DFT results

G₀W₀@r2SCAN (with r2SCAN's spin-orbit coupling added) run on cubic barium stannate finished: computed ΔEg (direct minus fundamental, SOC-corrected G0W0) = 0.41 eV
G₀W₀@r2SCAN (with r2SCAN's spin-orbit coupling added) run on AgZn2AlTe4 (silver zinc aluminum telluride) (I-42m) finished: computed ΔEg (direct minus fundamental, SOC-corrected G0W0) = 0.00 eV